Computed values

## CuH$_{2}$P$_{2}$O$_{7}$ [C2/c, #15]
r²SCAN+rVV10 shifted to the HSE06 gap results
long-wavelength limit of the optical refractive index n$_{∞}$: 1.62
high-frequency dielectric constant: 2.64
n at 589 nm: 1.64
long-wavelength Δn: 0.029
Δn(589 nm): 0.030
ν$_{d}$: 56

## Cs2TiS3 [Cmcm]
r²SCAN+rVV10 results
density of states effective mass for electrons: 2.8 m₀
electron effective density of states (Nc) at 300 K: 1.2e+20 cm⁻³
E$_{CB2}$ − E$_{CB1}$: 0.71 eV
effective mass of holes: 0.88 m₀
m*$_{DOS}$,h: 3.6 m₀
effective density of states in the valence band at 300 K: 1.7e+20 cm⁻³

## Cu$_{4}$MgLa$_{2}$Si$_{3}$ [P-4m2, #115]
DFT-r2SCAN results
interband ε$_{2}$ at 3 eV: 13
interband ε$_{2}$ at 5 eV: 8.2

## defect chalcopyrite Al$_{2}$HgS$_{4}$
DFT-r2SCAN results
average QTAIM atomic volume of Hg: 24.0 Å³
average QTAIM atomic volume of Al: 5.2 Å³
average QTAIM atomic volume of S: 31.2 Å³

## PuThP$_{2}$ [R-3m, #166]
DFT-r2SCAN results
thorium 6d density of states at the Fermi energy per eV per thorium atom: 0.13
thorium 5f density of states at the Fermi energy per eV per thorium atom: 0.097
plutonium 6d density of states at the Fermi energy per eV per plutonium atom: 0.17
plutonium 5f density of states at the Fermi energy per eV per plutonium atom: 0.40
phosphorus 3p density of states at the Fermi energy per eV per phosphorus atom: 0.040

## Ac$_{2}$LaRb$_{3}$O$_{6}$ [C2/m, #12]
DFT-r2SCAN results
elastic stiffness C44: 21.6 GPa
elastic stiffness C55: 21.6 GPa
elastic stiffness C66: 46.3 GPa
elastic stiffness C15: -0.8 GPa
elastic stiffness C25: 0.6 GPa
elastic stiffness C35: -0.1 GPa

## Zn$_{22}$Pu$_{3}$ [I4$_{1}$/amd, #141]
DFT-r2SCAN results
net spin moment: 0.00 μB/atom

## Y3RuAu2 [P4/mmm]
DFT-r2SCAN results
interband ε$_{2}$ at 3 eV: 6.9
interband ε$_{2}$ at 5 eV: 9.0